Simulation summary

1. the aqueous equilibrium [Ti(OH)4(H2O)2] + C6H5NO2 ⇌ [Ti(C6H4NO2)(OH)3(H2O)] + 2 H2O, ligand, in any protonation state: picolinate: PBE0-D3(BJ)/SMD//B3LYP-D4 with 12 explicit outer waters (remark: not checked against measurements, and ωB97M-V/SMD's mean absolute error on binding constants is 1.8 log units) log10 of the equilibrium constant at 25 °C 11.0
2. aqueous equilibrium [SbF3(OH)]⁻ + HF ⇌ [SbF4(H2O)]⁻: r2SCAN-D4/SMD//B3LYP-D4 with no outer waters (remark: not checked against measurements, and ωB97M-V/SMD's mean absolute error on binding constants is 8.1 log units) log10 of the equilibrium constant at 25 °C 3.9
3. the aqueous equilibrium [CrO3Cl]⁻ + Cl⁻ + H⁺ ⇌ [CrO2Cl2(OH)]⁻: PBE0-D3(BJ)/SMD//B3LYP-D4 with 12 explicit outer waters (remark: not checked against measurements, and ωB97M-V/SMD's mean absolute error on binding constants is 1.8 log units; a species often fell apart among outer waters) log10 of the equilibrium constant at 25 °C -14.1
4. Si(C$_2$HO$_4$)(OH)$_3$(H$_2$O) + C$_2$H$_2$O$_4$ = Si(C$_2$O$_4$)$_2$(H$_2$O)$_2$ + 2 H$_2$O (aqueous), ligand, in any protonation state: oxalate: DLPNO-CCSD(T)/CBS//B3LYP-D4 plus ωB97M-V/SMD solvation with no outer waters (remark: not checked against measurements, and ωB97M-V/SMD's mean absolute error on binding constants is 8.1 log units) log10 of the equilibrium constant at 25 °C 1.7
5. binding of HF to [WO$_2$F$_4$]²⁻ in water to give [WOF$_5$(OH)]²⁻: PBE0-D3(BJ)/SMD//B3LYP-D4 with no outer waters (remark: not checked against measurements, and ωB97M-V/SMD's mean absolute error on binding constants is 8.1 log units) log10 of the equilibrium constant at 25 °C -7.6
6. formation of [SiF$_2$(OH)$_2$] and H$_2$O from [SiF(OH)$_3$] and HF in aqueous solution: LC-ωPBE-D3(BJ)/SMD//B3LYP-D4 with no outer waters (remark: not checked against measurements, and ωB97M-V/SMD's mean absolute error on binding constants is 8.1 log units) log10 of the equilibrium constant at 25 °C 4.5
7. the aqueous equilibrium [Sb(OH)4]⁻ + HF ⇌ [SbF(OH)3]⁻ + H2O: ωB97M-V/C-PCM//B3LYP-D4 with no outer waters (remark: not checked against measurements, and ωB97M-V/SMD's mean absolute error on binding constants is 8.1 log units) log10 of the equilibrium constant at 25 °C 12.6
8. formation of [As(C$_2$O$_4$)(OH)(H$_2$O)] and H$_2$O from [As(OH)$_3$] and C$_2$H$_2$O$_4$ in aqueous solution, ligand, in any protonation state: oxalate: ωB97M-V/SMD//B3LYP-D4 with 12 explicit outer waters (remark: not checked against measurements, and ωB97M-V/SMD's mean absolute error on binding constants is 1.8 log units; a structure keeps a stray imaginary mode) log10 of the equilibrium constant at 25 °C -3.1, standard Gibbs energy of reaction at 25 °C 17.7 kJ/mol